ThSi2-type YSi$_2$ (space group No. 141), +3.6% biaxial strain in the (001) plane, other dimensions held
functional: DFT (PBEsol)
calculated E$_{gap}$: 0.00 eV
experiment: unstrained YSi2 (phase not stated): band gap = 0 eV (metallic, no gap)

Y$_4$AuCd (space group No. 123)
functional: MACE-MPA-0 (machine-learned potential)
second-order elastic constant C$_{44}$: 32.51 GPa
VRH Poisson's ratio: 0.305
polycrystalline P-wave velocity: 3.568 km s⁻¹
aggregate shear-wave velocity V$_S$: 1.891 km s⁻¹
Debye temperature Θ$_D$ from the average sound velocity: 207.1 K